When a pair of neutral Se and W atoms in vacuum (lowest-lying state found, central collision (b = 0), energy in the centre-of-mass frame) is calculated with scalar-relativistic ωB97M-V (remark: not checked against measurements; lacks spin-orbit coupling, which matters here), the turning-point distance for a collision energy of 1 eV is 1.771 Å, the turning-point distance for a collision energy of 3 eV is 1.715 Å, the turning-point distance for a collision energy of 10 eV is 1.591 Å, the turning-point distance for a collision energy of 30 eV is 1.407 Å, the turning-point distance for a collision energy of 100 eV is 1.150 Å and the turning-point distance for a collision energy of 300 eV is 0.908 Å.
We ran r²SCAN+rVV10 on the etch step SOCl2(g) → Cl (on 1 Ti) + SOCl (on 1 O and 1 Ti) (SOCl2 breaking its S-Cl bond) on pristine anatase TiO2(101) (supercell cross-section 1.16 nm²) (remark: charges from the smooth valence density) and found that its QTAIM charge of the reacting Ti atom in the transition state is 2.31 e, its QTAIM charge of the reacting O atom in the transition state is -1.03 e, its QTAIM charge of the reacting S atom in the transition state is 1.83 e and its QTAIM charge of the reacting Cl atom in the transition state is -0.51 e.
We ran scalar-relativistic r²SCAN on a pair of neutral Se and Mo atoms in vacuum (lowest electronic state found, unrestricted calculation) and found that its twice the total spin projection (2S_z) at 2 Å is 4 and its twice the total spin projection (2S_z) at 2.2 Å is 4.
We ran ωB97M-V//ωB97X-D3(BJ) on the gas-phase dissociation ZnMe(CH2SiMe3)⁺ → Zn(CH2SiMe3)⁺ + CH3 (remark: not checked against measurements) and found that its dissociation energy D_0 is 1.65 eV.
We ran harmonic transition-state theory on rev-vdW-DF2 on the formation of Al(CH3CH(CH2)CH3)2* and Cl* from Al(CH3CH(CH2)CH3)2Cl* on the Al-terminated (001) facet of θ-phase CuAl2 (remark: this method missed its lab check on barriers) and found that its log10 k_f(200 °C) in s⁻¹ is 9.7, its log10 k_f(300 °C) in s⁻¹ is 10.3, its log10 k_f(400 °C) in s⁻¹ is 10.7, its log10 of the reverse reaction rate per site in s⁻¹ at unit coverages and 300 °C is 11.8 and its log10 of the reactive sticking probability at 300 °C is 0.0.
When the reaction SnH3* + H* → SnH2* + H2(g) (elimination from an adsorbed fragment; the group's H leaves with the other site's H) at neighbouring atoms of two dimers in one row (Ge-SnH3 and Ge-H) on otherwise H-passivated Si(001)-2×1 surface (periodic surface cell, 2.36 nm²) is calculated with r²SCAN+rVV10 (remark: not checked against measurements; the path's product lies well above the lowest), the energy change of reaction, final state = separated products is 1.72 eV.
When the dissociation of adsorbed CHCF into adsorbed CCF and H on Ir(111) is calculated with r²SCAN+rVV10//rev-vdW-DF2 (remark: the same calculation in rev-vdW-DF2 missed its lab check), the reaction barrier measured from the adsorbed reactant is 1.49 eV and the transition-state energy relative to the gas-phase reactant is -2.62 eV.
We ran ωB97M-V//ωB97X-D3(BJ) on the gas-phase ligand exchange WOCl4 + Al(N(CH3)2)3 → WO(N(CH3)2)Cl3 + Al(N(CH3)2)2Cl (remark: not checked against measurements) and found that its TS enthalpy at 298 K relative to separated reactants (singlet pathway, step 2 of 2) is -111.0 kJ/mol.
When e + CF4 → F + CF3+ + 2e (dissociative ionization, gas phase) is calculated with B2GP-PLYP-D3(BJ)//ωB97X-D3(BJ) (remark: this method's mean absolute error is over its lab check's limit), the thermochemical threshold at 0 K is 14.50 eV.
We ran r2SCAN on the O self-interstitial in low quartz (SiO2) (charge state -2, C1 symmetry) and found that its d_min(O–Si) at the defect (72-atom host supercell, 1 k-point) is 1.655 Å and its net spin magnetic moment is 0 μ_B.
We ran PBEsol ΔSCF on r²SCAN+rVV10 geometries on a Si atom (bonded to 2 Cl, and to Co and Si of the surface) of intact adsorbed SiCl2 on CoSi2(111) (bare, Si-Co-Si termination) (adsorbed at a surface density of 0.91 × 10¹⁴ per cm²) (remark: its lab check passed, but had no case like this) and found that its E_B(Si 2p3/2) (E_F = 0, calibrated to one experimental line) is 100.76 eV and its Si 2p3/2 binding energy shift relative to the substrate peak is 1.18 eV.
We ran ωB97X-D3(BJ) on gaseous SiClI3⁺ (doublet, rearranged, cation of: chlorotriiodosilane) and found that its minimum stockholder (Hirshfeld) spin population at an individual I atom is -0.01 and its maximum Hirshfeld atomic spin population for I is 0.50.
When AlCl2I* on γ-TiAl(110) with Al termination is calculated with rev-vdW-DF2 (remark: some starts fell apart, so it may be short-lived), the ΔE_ZPE,ads is 0.01 eV, the net charge of the adsorbed species by Bader analysis is -1.31 e, the adsorbate-induced work function change, one adsorbate per 1.37 nm² is 0.42 eV and the highest unscaled harmonic adsorbate frequency ω_max is 336 cm-1.
When Sn2Li5 [R-3m] (r2SCAN-relaxed structure) is calculated with HSE06, the v_F (Fermi-surface average) is 9.99 ×10⁵ m/s.
When Ge-H bond cleavage in Ge(SiH3)2(OH)-H (SiGe cluster model) by aqueous OH⁻ (3 further explicit waters, etchant at 1 mol/L, a second alternative to the lowest path found, direct path with no adduct) is calculated with LC-ωPBE-D3(BJ)/SMD//B3LYP-D4 (remark: this method missed its lab check; ωB97M-V's barriers for Ge and SiGe are far above those from measured etch rates), the overall free-energy barrier ΔG‡ (25 °C, largest climb from the reactants or any earlier minimum) is 113.7 kJ/mol.
We ran r²SCAN on r²SCAN+rVV10 geometries on a Hf atom (in Cl3Hf; bonded to 3 Cl, and to 3 Pt of the surface) of the adsorbed product of the step HfCl4 → HfCl3* + Cl* on bare Pt(111) slab (adsorbed at a surface density of 0.94 × 10¹⁴ per cm²) (remark: the program warned about the relaxation's electronic state; the product may have lower forms) and found that its ground-state partial charge on Hf from Bader analysis is 2.20 e, its Bader charge on core-ionised Hf, counting the hole's positive charge is 2.04 e and its Bader electrons gained by the adsorbate upon core-hole creation (overestimates the charge transfer) is 0.92.